[r²SCAN, from the Fermi surface] PdZr2N [No. 63]: ⟨ħω_p⟩ = 3.96 eV
[HSE06+D3] CuMgAs [No. 62]: computed min. direct gap = 0.94 eV, crystal density = 5.85 g/cm³, energy above the lowest-energy combination of other phases = -80 meV atom⁻¹
[r²SCAN, for one domain at 0 K] Li2GeO3 [Pna21]: absolute value of the piezoelectric charge constant d33 along the c axis = 5.9 pC/N
[r²SCAN] ZnF2 [No. 87]: ΔEf = -2.54 eV/atom [experiment: ZnF2 (P42/mnm): formation enthalpy -764.4 kJ/mol (298 K, fluorine bomb calorimetry)]
[G0W0 from r²SCAN (with r²SCAN's spin-orbit coupling added)] BaRaNH [No. 166]: computed direct bandgap Eg,dir (G0W0 with SOC) = 1.84 eV, computed ΔEg (direct minus fundamental, SOC-corrected G0W0) = 0.00 eV
[r²SCAN] InTiNbO6 [P42]: volume per atom = 11.7 Å3/atom
[r²SCAN] TaLuO4 [No. 88]: magnetic moment per atom = 0.00 μB/atom
[r²SCAN] TcZr3H8 [No. 221]: computed band gap Eg = 0.00 eV
[r²SCAN] Zn4P2Se [No. 119]: magnetic moment per atom = 0.00 μB/atom
[HSE] cubic perovskite PbRbCl3: computed min. direct gap = 2.65 eV
[r²SCAN+rVV10] RbB2F7 [No. 8]: crystal density = 2.63 g/cm³, energy above the lowest-energy combination of other phases = 22 meV atom⁻¹, cohesive energy Ec = 5.12 eV/atom
[r²SCAN+rVV10] Hg5BaTe [No. 129]: magnetic moment per atom = 0.00 μB/atom